formula; system; functional; remark; Bader charge of the reacting O atom at the transition state [e]; Bader charge of the reacting Si atom at the transition state [e]; Bader charge of the reacting Al atom at the transition state [e]; Bader charge of the reacting C atom at the transition state [e]
amorphous SiO₂ with 4.1 OH per 100 Å² of surface; "reaction O-[C3H9Si]* + AlMe3 → O-AlMe2* + [C3H9Si]Me (AlMe3 = trimethylaluminium) at a full inhibitor layer of (dimethylamino)trimethylsilane (bound by SiMe3(NMe2) + H* → SiC3H9* + C2H7N; 2.8 per nm²), surface cell area 1.45 nm²"; r2SCAN+rVV10; "one patch of a glass that a learned potential made; the slab has a lower form"; -1.71; 2.87; 2.43; -0.71